{"formula": "Sr2BiScO6", "sg": "P21/c", "case": "Mg on Sc's site", "xc": "r2SCAN with HSE06 band edges", "remark": "further charges may be stable", "unpaired-spin count for q = +2": 1, "unpaired-spin count for q = 0": 1, "unpaired-spin count for q = -1": 0.00}
{"formula": "cubic BaZn3Sn4O12", "sg": "Im-3, #204", "case": "Zn vacancy defect (Vac_Zn)", "xc": "r2SCAN with HSE06 band edges", "unpaired-spin count for q = +2": 0.00, "unpaired-spin count for q = 0": 0.00, "unpaired-spin count for q = -1": 1, "unpaired-spin count for q = -2": 0.00}
{"formula": "InAl2As3", "sg": "Cc", "case": "interstitial Al", "xc": "r2SCAN+rVV10 with HSE06 band edges", "remark": "further charges may be stable", "unpaired-spin count for q = +3": 0.00, "unpaired-spin count for q = +2": 1, "unpaired-spin count for q = +1": 0.00}
{"formula": "orthorhombic Rb2MoO2F4", "sg": "Ama2, #40", "case": "Rb vacancy defect (Vac_Rb), crystallographic site 4b, atomic coordinates (0.25, 0.05, 0)", "xc": "r2SCAN with HSE06 band edges", "remark": "further charges may be stable", "unpaired-spin count for q = 0": 1, "unpaired-spin count for q = -1": 0.00}
{"formula": "4H-SiC", "sg": "P63mc", "case": "interstitial W", "xc": "r2SCAN with HSE06 band edges", "unpaired-spin count for q = +4": 0.00, "unpaired-spin count for q = +3": 1, "unpaired-spin count for q = +1": 1, "unpaired-spin count for q = 0": 0.00}
{"formula": "monoclinic OsSbSe", "sg": "P21/c, #14", "case": "As on the Se site (As_Se)", "xc": "r2SCAN with HSE06 band edges", "remark": "further charges may be stable", "unpaired-spin count for q = 0": 1, "unpaired-spin count for q = -1": 0.00}
{"formula": "2H-WS2", "case": "In on the W site (In_W)", "xc": "r2SCAN+rVV10 with HSE06 band edges", "remark": "further charges may be stable", "unpaired-spin count for q = 0": 1}
{"formula": "monoclinic GeTa2O6", "sg": "Cc, #9", "case": "Ga on the Ge site (Ga_Ge)", "xc": "r2SCAN with HSE06 band edges", "unpaired-spin count for q = +1": 0.00, "unpaired-spin count for q = 0": 1, "unpaired-spin count for q = -1": 0.00}